1. LiCaP (space group Pnma), (201) surface: DFT (r2SCAN) specific surface energy 0.99 J m-2
2. yttrium disulfide (YS2) (space group C2/m), (201) facet: DFT (r2SCAN) specific surface energy 0.51 J m-2
3. Cu2ScSi2 (112) (space group I4/mmm): DFT (r2SCAN) specific surface energy 1.50 J m-2
4. carbon tetrafluoride (CF4) (space group C2/c), (31-1) facet: r2SCAN+D4 specific surface energy 0.07 J m-2
5. Al2CS (space group I-42d), (110) surface: DFT (r2SCAN) specific surface energy 1.63 J m-2
6. Ti3ON (space group C2/m), (11-1) surface: DFT (r2SCAN) specific surface energy 2.14 J m-2
7. Co7Fe9 (110) (space group Pm-3m): DFT (r2SCAN) specific surface energy 2.71 J m-2
8. BaLi2SiTe4 (110) (space group I-42m): DFT (r2SCAN) specific surface energy 0.34 J m-2
9. LiSrSb (space group Pnma), (100) surface: DFT (r2SCAN) specific surface energy 0.72 J m-2
10. Sc4Pt7Ge6 (space group Im-3m), (110) surface: DFT (r2SCAN) specific surface energy 1.36 J m-2
11. SnGaCo2 (210) (space group Fm-3m): DFT (r2SCAN) specific surface energy 1.31 J m-2
12. ZnMgSi2P4 (102) (space group I-4): DFT (r2SCAN) specific surface energy 0.94 J m-2